Simulation summary

Crystal & Case & Method & Remark & Result \\
\hline
Mg/W co-doped tetragonal HfO$_{2}$ (P42/nmc) with 6.25% Mg and 6.25% W on the cation sites & stress-free, Hf$_{28}$Mg$_{2}$W$_{2}$O$_{64}$ SQS supercell, one configuration & r2SCAN+rVV10 & the tetragonal cell is distorted, and is tetragonal only on average & ECN(Mg) 5.4; average first-shell bond length of Mg 2.104 angstrom; ECN(Hf) 6.4; average first-shell bond length of Hf 2.123 angstrom; ECN(W) 5.1; average first-shell bond length of W 1.880 angstrom \\
antipolar orthorhombic (Pbca) HfO2 with Mg on 6.25% of the cation sites and Mo on 6.25% of the cation sites & stress-free, one quasi-random Hf28Mg2Mo2O64 cell & r2SCAN+rVV10 & - & ECN(Mg) 6.4; average first-shell bond length of Mg 2.161 angstrom; ECN(Hf) 6.7; average first-shell bond length of Hf 2.127 angstrom; ECN(Mo) 6.4; average first-shell bond length of Mo 1.975 angstrom \\
magnesium-doped Hf$_{0.5}$Zr$_{0.5}$O$_{2}$, antipolar orthorhombic phase (Pbca), 6.25% of cation sites doped, 3.12% of oxygen sites vacant as compensation & in-plane cell vectors of the polar phase's (001) plane scaled by 0% biaxial strain, own orientation of lowest energy, one special quasi-random Hf$_{15}$Zr$_{15}$Mg$_{2}$O$_{62}$ cell & r2SCAN+rVV10 & - & ECN(Mg) 5.5; average first-shell bond length of Mg 2.121 angstrom; ECN(Hf) 6.7; average first-shell bond length of Hf 2.130 angstrom; ECN(Zr) 6.7; average first-shell bond length of Zr 2.148 angstrom \\